Computed values

* HfS4Sn (P-4m2): SCAN (remark: doubtful: it includes the strain energy of another functional's geometry) formation energy -0.86 eV per atom
* AlO3Y (R-3c): DFT-LDA (remark: doubtful: it includes the strain energy of another functional's geometry) formation energy -3.70 eV per atom [measured: AlO3Y (perovskite, Pnma): formation enthalpy -3.7589 eV/atom (298 K)]
* Co3LiMn4O12 (Im-3): PBE+U formation energy -1.64 eV per atom
* CN2Ti3 (C2/c): PET-OMAD-S (machine-learned potential) formation energy -1.67 eV per atom
* Al8As5P3 (Cm), Cm order with 50% unlike pairs: r2SCAN meta-GGA (remark: doubtful: it includes the strain energy of another functional's geometry) formation energy -0.67 eV per atom
* AlAs2Bi2GaIn2 (Pmm2): DFT-LDA formation energy -0.09 eV per atom
* GaO3Sc (Cm): DFT (PBEsol) formation energy -2.70 eV per atom
* GePdPtSi (Pmn21): MACE-MPA-0 (machine-learned potential) formation energy -0.55 eV per atom
* InGaP2 (P-4m2): MS2 formation energy -0.29 eV per atom
* Ag2NbO6Ta (C2): MACE-MPA-0 (machine-learned potential) formation energy -2.05 eV per atom
* Cu3N (P6322): DFT (PBE) formation energy 0.46 eV per atom [measured: Cu3N (D0_9, Pm-3m): formation enthalpy 74.4 kJ/mol (298.15 K)]
* F3HgSr (R3c): r2SCAN meta-GGA (remark: doubtful: it includes the strain energy of another functional's geometry) formation energy -2.76 eV per atom
* BrCsI2Pb (Pmmm), started as P21/m: revPBE+D3 formation energy -1.43 eV per atom
* Cs4S3Sn3 (Fmm2): SCAN (remark: doubtful: it includes the strain energy of another functional's geometry) formation energy -0.73 eV per atom
* CaZnF4 (P4/mmm): DFT (PBE) formation energy -3.01 eV per atom
* CN3Ti4 (Pmmm): MACE-MPA-0 (machine-learned potential) formation energy -1.59 eV per atom
* InGaAlAs3 (Cm): DFT (PBEsol) formation energy -0.31 eV per atom
* GeSi7 (R3): PET-OMat-S (machine-learned potential) formation energy 0.16 eV per atom
* C3Ge2HfSi4 (R3m): r2SCAN+rVV10 formation energy 0.04 eV per atom
* Cl2CsNa (R-3m): RPBE formation energy -1.80 eV per atom
* GaGe2SbTe5 (Cm): r2SCAN meta-GGA formation energy -0.07 eV per atom
* As3In4Sb (P-43m): PET-OMat-S+D3(BJ) (machine-learned potential) formation energy -0.12 eV per atom
* Co2PSb (P-6m2): PET-OMat-S (machine-learned potential) formation energy -0.22 eV per atom
* O8Ta3Ti (P2/m): vdW-DF2 (remark: doubtful: it includes the strain energy of another functional's geometry) formation energy -3.12 eV per atom
* Ga3InTe4 (P3m1): LAK (remark: doubtful: it includes the strain energy of another functional's geometry) formation energy -0.43 eV per atom
* antifluorite Cl6K2Pt: PET-OMat-S (machine-learned potential) formation energy -1.41 eV per atom [measured: formation enthalpy -299.5 kcal/mol (298 K)]
* CdI2, 2D slab: DFT (PBE) formation energy -0.71 eV per atom
* Co3Fe4Ni (I4/mmm): PET-OMat-S (machine-learned potential) formation energy -0.02 eV per atom
* MoO6W (P4/n): TPSS formation energy -1.97 eV per atom
* AlBNP (P3m1): TPSS (remark: doubtful: it includes the strain energy of another functional's geometry) formation energy -0.06 eV per atom
* As2In7P5 (Imm2), Imm2 order with 29% unlike pairs: PBE+D3 formation energy -0.25 eV per atom
* GeMnRh (P-62m): WC (remark: doubtful: it includes the strain energy of another functional's geometry) formation energy -0.34 eV per atom